When a surface Ni atom (bonded to 4 Si, and to O of the adsorbate; 0.2 Å above the adsorbate-free surface's top heavy atom) beside intact adsorbed Ti(OiPr)4 on clean NiSi(010) (Pnma setting, b the shortest axis) (areal coverage of 0.44 per square nanometer) is calculated with r2SCAN ΔSCF on r2SCAN+rVV10 geometries (remark: its lab check passed, but had no case like this; the thin slab distorts; the surface is metastable, as it has a lower form; partly dissociated, with a bond stretched by over 18%; its calibration, in a metal, may not carry over), the Ni 2p3/2 binding energy (referenced to the Fermi level, calibrated to one measured line) is 852.99 eV.